compound	system	theory	remark	result
non-crystalline HfAl2O5	reaction Al-O + HCl → Al-Cl + H-O of one molecule with one Al-O bond, attack at Al with 5 O nearest neighbors, breaking a typical 1.8 Å bond to O, which has 2 Al and 1 Hf neighbors and bond angles of 101° and 103° with that bond	rev-vdW-DF2 on r²SCAN+rVV10 geometries	the same calculation in r2SCAN+rVV10 missed its lab check on reaction energies; a learned potential made the glass; other bonds change too; the search is unsure in glasses with a metal; the molecule falls apart with no barrier; the attacked bond doesn't fully break; includes a lasting rearrangement of the glass	reaction energy (from the free gas and the empty glass, negative if favourable) 2.54 eV
nitrogen substituting for oxygen in amorphous indium gallium zinc oxide (In:Ga:Zn = 2:3:1)	site: O, original bonds: O–Ga 1.81 Å, O–Ga 1.87 Å, O–In 2.25 Å	DD-PBE0	a learned potential made the glass; not checked against measurements, and a related check on crystals missed; a single hole may be bound too weakly; one site in one model	effective correlation energy U -0.65 eV